With HSE06 on r²SCAN geometries, we obtain for a Zn atom (bonded to 3 O; to 4 O without the defect; 3.84 Å from the defect) at interstitial H (charge -1; as a hydroxyl; nearest metals Zn at 2.5 Å, In at 2.7 Å, Ga at 2.7 Å, Ga at 2.9 Å and Ga at 3.0 Å) in a-InGaZnO (In:Ga:Zn = 2:1:2) (remark: such values missed their lab check; a learned potential made the glass; it may ionize in a larger cell; metals trap two of the electrons, and in HSE06 such forms are almost never as stable as charge +1; includes a lasting rearrangement of the glass; the sign means little, as η is near 1) a quadrupole coupling C_Q of ⁶⁷Zn of 17.7 MHz.
Calculations on an O atom (bonded to 3 In and 1 Ga; 3.36 Å from the defect) at interstitial H (charge +1; as a hydroxyl; nearest metals Zn at 2.4 Å, Zn at 2.4 Å, In at 2.5 Å, Zn at 2.8 Å and In at 2.9 Å) in amorphous In-Ga-Zn oxide (In:Ga:Zn = 5:1:6) with DFT-r2SCAN (remark: not checked against measurements; a learned potential made the glass; without the cell's charged background, about 0.2 eV higher per unit of positive charge; with the core hole its sign may differ) yield an initial-state O 1s binding-energy shift (relative to its element's mean in the defect-free film) of 0.12 eV and an initial-state O 1s binding-energy shift (relative to the same atom without the defect) of 0.03 eV.
With ωB97M-V//ωB97X-D3(BJ), we obtain for the gas-phase ion-pair formation e⁻ + SnMe3(OCH2CF3) → SnMe3⁺ + OCH2CF3⁻ + e⁻ (remark: not checked against measurements) a thermochemical threshold energy at 0 K of 7.60 eV.
With r²SCAN on r²SCAN+rVV10 geometries, we obtain for the reaction Si-N + H2O → Si-OH + H-N of one molecule with one Si-N bond in amorphous SiBCN with 8 at.% H (Si28B24N54C8H10 model) (on average for 3 bonds taken as representative) (remark: barely checked against measurements; the glass is a bond-switching model; this glass's gap and easiest reactions may be those of defects; probably about 0.2 eV too low, to judge by coupled cluster on molecules; many such bonds gave no path; at some sites the attacked bond doesn't fully break) a transition-state energy (relative to the free gas and the empty glass) of 2.24 eV.
Calculations on a C atom (in C2H4O; bonded to 3 H and C) of reacted MeCHO (inserted into a surface Si-O bond) on amorphous SiO2 with 4.1 OH per nm² (coverage 0.69 per nm²) with r²SCAN+rVV10 (remark: one small patch, and a learned potential made the glass; the surface is metastable, as it has a lower form; other products may be lower) yield a bond length C-H of 1.09 Å, a bond length C-C of 1.50 Å and a height above the adsorbate-free surface's top heavy atom of 0.2 Å.
Calculations on a V_O–F complex near the Si(001)/Al2O3 interface (0.2 Å into the amorphous Al2O3 from interface 1, the upper (001) face of Si against Al2O3) with HISS (remark: one site in one model; not checked against measurements) yield a passivation reaction energy (negative if exothermic) exchanging atoms with F2 molecules (Fermi level at mid-gap of Si) of -3.64 eV and a passivation reaction energy (negative if exothermic) from HF, releasing 1/2 H2 (Fermi level at mid-gap of Si) of -0.60 eV.
Calculations on the gas-phase dissociation AlF3(thf)⁺ (in loosely held pieces) → AlF2(thf)⁺ + F (thf: tetrahydrofuran) with ωB97M-V//ωB97X-D3(BJ) (remark: not checked against measurements) yield a dissociation energy at 0 K of 2.25 eV.
Calculations on Cd-doped GaAs (F-43m, 3.4×10²⁰ cm⁻³, 1.56% of Ga sites substituted) (periodic charge-neutral doping, pristine r2SCAN lattice constants, SOC not included) with TASK on r²SCAN geometries (remark: the same calculation in HSE06 missed its lab check) yield a rise of the absorption edge (undoped host with as many holes in rigid bands) of 0.284 eV, an optical effective mass (undoped host with as many holes in rigid bands) of 0.385 m_e and a unscreened plasma energy (undoped host with as many holes in rigid bands) of 1.11 eV.
Calculations on an O atom (neighbours Ga at 1.89 Å (which has 4 O), Ga at 2.04 Å (5 O), Zn at 2.08 Å (4 O), Zn at 2.16 Å (4 O); 3.71 Å from the defect) at an O vacancy (charge +2; the missing O was bonded to 1 Ga and 2 Zn; nearest metals Zn at 2.3 Å, Zn at 3.0 Å, Ga at 3.4 Å, Zn at 3.5 Å and Ga at 3.6 Å) in InGaZnO4 in the amorphous phase (1 eV broadening, energies calibrated against the measured ZnO peak) with r²SCAN with a full core hole (remark: not checked against measurements; a learned potential made the glass; includes a lasting rearrangement of the glass) yield a peak cross-section of the O K-edge absorption (1st of 3 peaks) of 1.43 Mb, a peak cross-section of the O K-edge absorption (2nd of 3 peaks) of 0.79 Mb and a peak cross-section of the O K-edge absorption (3rd of 3 peaks) of 0.63 Mb.
With rev-vdW-DF2//r²SCAN+rVV10, we obtain for the etch step HCl(g) → Cl (on 4 Ni) + H (on 2 Ni) (HCl breaking its H-Cl bond) on bare Ni(100) (0.96 nm² cell) (remark: not checked against measurements) a reaction energy (from the separated reactants to the product) of -2.06 eV.
Calculations on the reaction Mo((CH3)3CN)2(N(CH3)2)2(NH3)* → Mo((CH3)3CN)2(HN(CH3)2)(N(CH3)2)(NH2)* on Mo/N-terminated β-Mo2N(001) with harmonic transition-state theory on rev-vdW-DF2 (remark: this method missed its lab check on barriers; the program warned about an electronic state; only an estimate, as no saddle converged; further bonds break past the saddle) yield a log10 of the forward rate constant in s⁻¹ (200 °C) of 2.1, a log10 of the forward rate constant in s⁻¹ (300 °C) of 4.0, a log10 of the forward rate constant in s⁻¹ (400 °C) of 5.3 and a log10 of the backward rate constant in s⁻¹ (300 °C) of 3.7.
With LAK, we obtain for substitutional N at the O site in an amorphous Ta2O5 stack between TiN(001) electrodes (at interface 1, 2.1 Å away from the last atomic plane of the electrode, bonded to 2×Ta and 1×Ti, 8.6×10¹³ cm⁻²) (remark: one site in one model; not checked against measurements) a formation energy at the electrode's Fermi level (against N2 molecules and O2 molecules) of 2.58 eV.
Calculations on an H atom (of a hydroxyl; nearest O at 1.022 and 1.54 Å; its O has Ga at 1.95 Å (which has 3 O), Zn at 2.26 Å (4 O), In at 2.35 Å (5 O)) at interstitial H (charge -1; as a hydroxyl; nearest metals Zn at 2.3 Å, Ga at 2.3 Å, Zn at 2.6 Å, Zn at 2.7 Å and In at 2.7 Å) in amorphous In-Ga-Zn oxide (In:Ga:Zn = 4:2:3) with HSE06 on r²SCAN geometries (remark: such values missed their lab check, which had only other elements; a learned potential made the glass; metals trap two of the electrons, and in HSE06 such forms are almost never as stable as charge +1) yield a quadrupole coupling C_Q of ²H of 0.148 MHz and a field-gradient asymmetry η of 0.04.
Calculations on the reaction Ti(N(CH3)2)2(Cp)* → Ti(N(CH3)2)2* + (Cp)* on Al-terminated γ-TiAl(110) with harmonic transition-state theory on optB88-vdW//rev-vdW-DF2 (remark: the same calculation in rev-vdW-DF2 missed its lab check on barriers; the saddle has no imaginary mode on a rigid slab; DFT didn't follow the whole path) yield a log10 of the forward rate constant in s⁻¹ (200 °C) of 0.4, a log10 of the forward rate constant in s⁻¹ (300 °C) of 2.9, a log10 of the forward rate constant in s⁻¹ (400 °C) of 4.7 and a log10 of the backward rate constant in s⁻¹ (300 °C, per site at unit coverages) of 5.3.
Calculations on one impact of a neutral 25 eV H atom on bare Cu(111) (incident along the normal, aimed at a point 0.1 Å from the highest Cu atom, on a line that passes 0.10 Å from Cu at the top and 1.36 Å from Cu 2.1 Å below the top, slab at 0 K, depths below the host's highest atom, negative above it) with r²SCAN molecular dynamics (remark: the pseudopotentials make the closest collision's repulsion too high; one trajectory, not a mean; leaves out the loss to the electrons, which may be larger) yield a kinetic energy of the slab (at 0.1 fs) of 0.00 eV, a kinetic energy of the slab (at 1 fs) of 0.00 eV, a kinetic energy of the slab (at 1.9 fs) of 0.00 eV, a kinetic energy of the slab (at 2.8 fs) of 0.00 eV, a kinetic energy of the slab (at 3.4 fs) of 0.34 eV and a kinetic energy of the slab (at 4.4 fs) of 1.46 eV.
Calculations on the reaction O-HfI3* + H2O → O-HfI2(OH)* + HI (co-reactant's ligand exchange; following O-H* + HfI4 → O-HfI3* + HI; the grafted Hf is bonded to two O and one OH of the surface) on m-HfO2(-111) surface with mixed hydroxylation, 2.3 bridging and 2.3 terminal OH per nm² (1.31 nm² supercell) with RPBE//r²SCAN+rVV10 (remark: not checked against measurements) yield an adsorption energy before reaction (negative if bound) of -0.98 eV, a reaction energy (from the separated reactants to the separated products) of 0.11 eV, a reaction energy (from the separated reactants to the separated products, at the best site found) of -0.05 eV, a reaction energy (from the separated reactants to the adsorbed products, before desorption) of 0.30 eV and a desorption energy of the gaseous product of -0.19 eV.
With HISS, we obtain for N occupying the oxygen site in amorphous 2:1:1 In-Ga-Zn oxide (O site originally coordinated by two Ga (1.83, 1.84 Å) and one Zn (2.03 Å), Fermi level at the CBM, referenced to ½N2 and ½O2) (remark: a learned potential made the glass; not checked against measurements, and a related check on crystals missed; a single hole may be bound too weakly; one site in one model) a formation energy (charge 0) of 4.96 eV.
Calculations on the gas-phase DI process e⁻ + CoI(CO)2 → 2e⁻ + CoI(CO)⁺ + CO with ωB97M-V//ωB97X-D3(BJ) (remark: not checked against measurements; a ground state's spin is unsure) yield a thermochemical threshold energy at 0 K of 9.32 eV.
With DD-PBE0, we obtain for oxygen vacancy in amorphous In–Ga–Zn–O (In:Ga:Zn = 3:1:2) (remark: a learned potential made the glass; not checked against measurements; leaves out sites that trap nothing; some of its traps are shallow in r2SCAN, and may ionise in a larger cell) a standard deviation over sites of the transition level (+2/0) of 0.30 eV, a standard deviation over sites of the transition level (+2/0, after any downhill hop at each charge) of 0.32 eV and a standard deviation over sites of the transition level (+2/0, with both charges kept at one site) of 0.35 eV.
With DFT-r2SCAN, we obtain for InAs (F-43m) at 6.25% Te occupancy of the As site (1.1×10²¹ Te atoms per cm³) (neutral dopants in a periodic supercell, lattice constants fixed at the undoped r2SCAN+rVV10 values, without SOC) (remark: not checked against measurements; the sampled k-points may miss some valleys) a Fermi level above the conduction band edge (undoped host with as many electrons in jellium) of 1.451 eV.
With DD-PBE0 on HSE06 geometries, we obtain for Ti_i in beta-trisilicon tetranitride (charge 0, spin 1, about Ci symmetry, nucleus: Ti with 6 N at 2.44 to 2.46 Å and 6 Si at 2.71 to 2.81 Å, part of the defect and with the most spin) (remark: transition-metal guests' couplings missed their lab check; this charge is never the stable one; the orbital term is left out, and may be large) an axial ⁴⁷Ti hyperfine coupling b (A∥ = a + 2b) of 3.74 MHz.
With scalar-relativistic Hartree-Fock, we obtain for an isolated system of one neutral sodium atom and one neutral mercury atom (lowest-lying state found, central collision (b = 0), energy in the centre-of-mass frame) (remark: not checked against measurements) a distance of closest approach (at 1 eV) of 2.401 Å, a distance of closest approach (at 3 eV) of 2.023 Å, a distance of closest approach (at 10 eV) of 1.638 Å, a distance of closest approach (at 30 eV) of 1.334 Å, a distance of closest approach (at 100 eV) of 1.035 Å and a distance of closest approach (at 300 eV) of 0.781 Å.
With LAK, we obtain for C on O's site in a stack of amorphous Al2O3 between Mo(110) electrodes (7.9 Å from the electrode's outer plane at interface 1, in the amorphous Al2O3, at a site bonded to 3 Al, 8.9×10¹³ per cm²) (remark: one site in one model; includes another atom's leaving its site) a charge state at the electrode's Fermi level of 0.00 e.
With LAK, we obtain for pentamagnesium digallide [Ibam] (r2SCAN-relaxed structure, c < a < b) a ballistic conductance per area (across the (111) plane) of 0.500 ×10¹⁵ S/m².